First-principles data

ilmenite-type magnesium metastannate in #148, aluminum at the magnesium position
functional: r2SCAN with HSE06 band edges
remark: further charges may be stable
(+1/0) donor level below the conduction band: 0.04 eV

(010) BaAu2SnS4 surface in #20, outermost layer Ba, subsurface 2 S, from the bulk band edges
functional: HSE06
valence band maximum below the vacuum level: 4.46 eV

(110) CuAlGeSe4 surface in #82, outermost layer a half layer of AlSe2, subsurface Se
functional: r2SCAN
direction-averaged surface stress (tensile positive): 0.3 N/m

zinc-blende ZnS, vacant zinc site neighboring hydrogen at an interstitial site
functional: HSE06
remark: the host may rearrange around v_Zn–H_i(+1); shallow levels aren't counted
most positive stable net charge: 1 e

hexagonal tungsten monocarbide, dilute yttrium at the tungsten position
functional: r2SCAN
remark: with a chemical potential of -0.35 eV for the replaced atom
solution energy relative to the elemental solute: 3.71 eV

half-Heusler zirconium nickel stannide, antimony at the tin position, at the chemical potential limit most favorable to the defect
functional: r2SCAN with HSE06 band edges
remark: further charges may be stable; Its formation energy is below zero at every Fermi level, so either the crystal takes up this defect in bulk, or a competing phase that would limit it isn't listed
midgap formation energy: -0.74 eV

AgSnO(AsO4) in C2/c, (11-1) surface, ending in Ag over O, from the bulk band edges
functional: r2SCAN
electron affinity (EA): 5.55 eV

(110) Ga2SeS2 surface in #109, outermost layer Ga, subsurface a half layer of S and Se
functional: r2SCAN+rVV10
outward shift δz of outer Ga atoms with respect to mid-slab: -0.56 Å

(100) Zn2GaO2N surface in #36, outermost layer ZnO, subsurface GaN
functional: r2SCAN
outward shift δz of outer O atoms with respect to mid-slab: -0.03 Å
outward shift δz of outer Zn atoms with respect to mid-slab: -0.24 Å

Pd3In2Bi2 in #166
functional: r2SCAN+rVV10
exfoliation energy per unit area: 36.8 meV/Å²
E_exfol/atom: 94 meV atom⁻¹
N(E_F) of the monolayer: 0.45 per eV per atom
work function W of the 2D sheet: 3.92 eV
single-layer thickness (outermost atoms, center to center): 5.96 Å

La3GaO6 in #36
functional: r2SCAN with HSE06 band edges
p-type doping limit above the VBM: 1.11 eV
n-type doping limit below the CBM: 0.97 eV

(0001) LaCuSn surface in #194, outermost layer La, subsurface CuSn
functional: r2SCAN
vacuum work function: 2.57 eV

trimagnesium diarsenide (Mg3As2) in #206, copper at the magnesium position, at the chemical potential limit most favorable to the defect
functional: r2SCAN with HSE06 band edges
remark: further charges may be stable
midgap formation energy: 0.98 eV

LiCuCO3 in P21/c, interstitial Cu
functional: r2SCAN with HSE06 band edges
remark: further charges may be stable
(+1/−1) transition level above the valence band: 1.80 eV
(+1/−1) transition level below the conduction band: 1.76 eV

Ba2LaTaO6 in P21/c, (010) surface, ending in O over O and Ba2LaTaO2, from the bulk band edges
functional: r2SCAN
electron affinity (EA): 1.60 eV

Mg2TaN3 in #12
functional: r2SCAN with HSE06 band edges
p-type doping limit above the VBM: 1.08 eV
n-type doping limit below the CBM: 0.02 eV